With r2SCAN meta-GGA, we obtain for a monoclinic ScCu16La7O32(10-1) slab (space group C2, monoclinic) a surface energy γ of 1.22 J m-2.